Computed values

- Ru₅GeSi₄(110) surface (#123), 6.2 Å film: AM05 workfunction 4.74 eV
- BaSrAgSb (#216), neutral Sr-on-Sb antisite (SrSb), 32-atom cell, from the pure elements: SevenNet-0 (machine-learned potential) formation energy 2.12 eV
- VNi₆Si (#123), Pt dopant on a Ni site (Pt_Ni) (next to 8 Ni and 4 Si), 4.17% Pt: HSE06 (remark: doubtful: the average over energy may be far from the value at the Fermi level itself, and can even change the other way) density of states N(E) averaged over approximately E_F ± 0.4 eV 0.487 states/eV per atom
- MgZn5S3Te3 (P3m1), neutral Zn vacancy (site 4 of 5), 36-atom cell, from the pure elements: PET-OMat-S (machine-learned potential) formation energy 1.95 eV
- Ag₂SeO₄(001) surface (#70), 12.5 Å film: PBEsol theoretical band-gap energy 0.54 eV
- Ca3MgNb2N6 (P1): r2SCAN aggregate shear-wave velocity V_S 3.400 km/s, θ_D from the mean sound velocity 459.8 K
- Li₃AcAsP (#12): PBEsol enthalpy of formation -0.99 eV per atom
- CaTiO3 (R-3), N substituting for O, 1 in 24: HISS theoretical max. energy gap near E_F 3.358 eV, theoretical electronic gap between occupied and empty levels 3.358 eV, total spin moment per cell 1 μ_B, largest single-site spin moment (m_max) 0.701 μ_B [experimental value: undoped CaTiO3 (perovskite, Pnma): band gap = 3.56 eV]
- B3N2P (I-4m2), (100) surface, 5.5 Å film: rev-vdW-DF2 ionization potential (IP) 4.72 eV
- Au8In2SnPbSb4 (Cmmm): r²SCAN+SOC theoretical band-gap energy 0.00 eV
- Y₅SnSe₄ (#87): HISS theoretical band-gap energy 0.00 eV
- AsS (P212121), neutral S interstitial, 32-atom cell, As-rich: PET-OMat-S+D3(BJ) (machine-learned potential) formation energy -0.09 eV
- HfFeGe (#139): mBEEF theoretical band-gap energy 0.00 eV
- CuBiO2 (C2/m), (010) surface, 7.2 Å film: PBEsol ionization potential (IP) 4.46 eV
- Y₃GaN (#221), neutral Y-site vacancy (VY), 40-atom cell, from the pure elements: r2SCAN formation energy 1.60 eV
- NaMg2AlS4 (I-42m): LDA electron band mass 0.26 mₑ
- ZrPtSi (Pnma), In substituting for Si, 1 in 8: r2SCAN a-axis length 6.677 Å, b 3.952 Å, c-axis lattice parameter 7.635 Å, mean dopant-site bond length (CN = 9) 2.796 Å, change in average atomic volume 2.616 %
- In₅AlP₆ (#6): mBJ theoretical band-gap energy 1.83 eV
- InGa₅P₄As₂ (#6): SCAN+rVV10 theoretical max. energy gap near E_F 1.068 eV, theoretical electronic gap between occupied and empty levels 1.068 eV
- SnSi₃C₂Ge₂ (#42), neutral Ge-on-Si antisite (GeSi) (site 2 of 2), 32-atom cell: r2SCAN (remark: doubtful: the cells may differ in a second way, such as a distortion that only some of them made, so their differences needn't come from the stated change) maximum atomic displacement in the host lattice 0.320 Å
- pyrite-type LiO₂(001) surface, 7.2 Å film: r2SCAN workfunction 5.69 eV
- Pd₃Pt₃AlIn (#12): HSE06 theoretical band-gap energy 0.00 eV
- NaN3 (R-3m), (11-20) surface, 10.9 Å film: MACE-MPA-0 (machine-learned potential) E_surf 0.36 J m-2
- Ba2SnTeS6 (Pmn21): PBEsol absorption edge at α = 10 μm⁻¹ 1.537 eV, power reflection coefficient at 589 nm 36.65 %, refractive index n (λ = 589 nm) 3.858, imaginary part of the refractive index at 589 nm 0.871, refractive index n (λ = 193 nm) 1.580, imaginary part of the refractive index at 193 nm 2.093
- Fe₆BGe₂ (#189): r2SCAN density of states N(E) averaged over approximately E_F ± 0.4 eV 0.450 states/eV per atom, degree of spin polarisation around E_F -63.10 %, largest single-site spin moment (m_max) 2.558 μ_B, atomic orbital magnetic moment (most magnetic element) 0.047 μ_B
- Ti₃SiC, (001) thin film, about 12 Å thick (on the ordered crystal's own axes): HSE06 workfunction 4.08 eV
- Hf₂TiSiO₈ (#119), Bi dopant on a Ti site (BiTi), 1 in 4: r²SCAN+D3(BJ)-ATM theoretical max. energy gap near E_F 2.570 eV, theoretical electronic gap between occupied and empty levels 0.855 eV
- CsNa₃La₂Ru₂O₁₂ (#115): r2SCAN crystal density 4.769 g/cm3, mean NN distance 2.138 Å, a-axis length 5.989 Å, c-axis lattice parameter 8.482 Å, average distance from Cs to its 12 nearest neighbors 3.061 Å, average distance from Na to its 12 nearest neighbors 2.989 Å
- NbW₂Mo(010) surface (#71), 4.5 Å film: r2SCAN mean NN distance 2.615 Å, height difference between the highest and lowest nuclei in the film 2.409 Å, shortest interatomic distance 2.554 Å
- KTcCl₃ (#9), Se dopant on a Cl site (SeCl) (site 1 of 6), 1 in 24: PBEsol ΔE_sub 1.11 eV
- VCrFe₄Pt₁₈ (#139): r2SCAN (remark: not the ground state) density of states N(E) averaged over approximately E_F ± 0.4 eV 0.807 states/eV per atom, degree of spin polarisation around E_F -1.45 %, highest phonon frequency at q = 0 for the cell used in the calculation 220.9 cm-1, largest single-site spin moment (m_max) 3.616 μ_B, excess enthalpy over a mechanical mixture of P4/mmm VFe₂Pt₉ and P4/mmm CrFe₂Pt₉ 0.647 meV per atom
- In₃GaPAs₃ (#1), neutral As-site vacancy (VAs) (next to 4 In), 32-atom cell, from the pure elements: HSE06 (remark: doubtful: it includes the strain energy of another functional's geometry) formation energy 2.87 eV